With r²SCAN, we obtain for InSc2Y3N6 (No. 156) a mean atomic volume of 13.2 Å³ per atom. Calculations on PbSiGe2 (Pmm2) (+6.75% shear strain between [100] and [001]) with WC yield a D(E) averaged from about 0.2 eV below to about 0.2 eV above EF of 0.111 states/eV per atom. With PET-MAD-S 1.6 (machine-learned potential), we obtain for TiO2-II (+1% uniaxial strain along [001], other dimensions held) a lowest Γ-point phonon frequency excluding acoustic modes (imaginary reported as negative) of 117.6 cm⁻¹. With PET-OMAD-S (machine-learned potential), we obtain for VTaS5 (No. 107) a mean atomic volume of 30.8 Å³ per atom. Calculations on Sn2PbSeTe2 (P21/m) with GGA-PBE (remark: doubtful: the gap is so narrow that the bands may be inverted) yield a conduction-band effective mass of 0.12 m₀. With rVV10, we obtain for ordered Sn0.25Ge0.75Se0.5Te0.5 (No. 6) a theoretical band gap of 0.49 eV. Calculations on BiAlScLaO6 (No. 6) with GGA-PBEsol yield a mean atomic volume of 13.1 Å³ per atom. With SevenNet-l3i5 (machine-learned potential), we obtain for RuFe (No. 123) (-1% uniaxial strain along [100]) an elastic strain energy of 0.845 meV atom⁻¹ and a stress along the uniaxial loading direction (positive for tension) of -2.363 GPa.